DFT results

trigonal B2CSe in P3m1, on the lattice of B2CS by rev-vdW-DF2 => mean distance to the nearest neighbour 1.715 Å, mean distance from the Se site to its 3 nearest neighbours 1.970 Å
Y2Mn2O7 in Fd-3m, +2% biaxial strain in the (110) plane, other dimensions held by PBEsol => mean distance to the nearest neighbour 1.987 Å, shortest distance from Mn to its first shell of neighbours 1.911 Å, longest distance from Mn to its first shell of neighbours 1.941 Å